Calculated properties

With r2SCAN with semicore states, we obtain for a Zn atom (bonded to 4 O at 1.89 to 2.19 Å) in low-density amorphous InGaZnO$_{4}$ (4.75 g/cm³) (defect-free, quenched sample 3) (remark: such values missed their lab check; a learned potential made the glass) a nuclear quadrupole coupling constant C_Q of ⁶⁷Zn of 39.3 MHz.